According to DFT-PBEsol, the band of the Si-O stretch of OH bonded to Hf and Si (mixed with the motion of the slab's own bonds; one mode per cell) at the reacting site after the step Hf-O-H* + ZrCl4 → Hf-O-ZrCl3* + HCl (earlier: HfCl4 binds at O-H and loses Cl as HCl, then H2O replaces the grafted group's Cl with OH, releasing HCl (three times)) on (101) surface of α-cristobalite SiO2 with 4.9 Q³ silanols/nm² (cell area 1.6 nm²) (remark: not checked against measurements; the product may have lower forms; less sure, as it couples to atoms that were held) has an infrared intensity (per cell, field normal to the surface) of 0.7 km/mol.
According to rev-vdW-DF2, the band of the Si-H stretch of SiH bonded to three Si (one mode per cell) at the reacting site after the step N-H* + SiMe3(NMe2) → N-SiMe3* + HNMe2 on 2×1-reconstructed (100) face of silicon with each row consisting of identically oriented NH2–Si–Si–H dimers (cell area 1.2 nm²) (remark: not checked against measurements; the product may have lower forms) has an infrared intensity (per cell, field normal to the surface) of 16 km/mol.